Computed values

scheelite-type ZrGeO4 by HSE06 => calculated widest gap near the Fermi level 5.828 eV, calculated gap between filled and empty levels 5.828 eV